Crystal & Space group & System & Theory & Result \\
\hline
arsenic(III) sulfide & Fd$\bar{3}$m, No. 227 & (2 1 0) facet & r2SCAN+rVV10 & surface energy 0.09 J/m2 \\
TaReO$_6$ & Pc, No. 7 & - & DFT (r2SCAN) & magnetic moment 0.00 μB/atom \\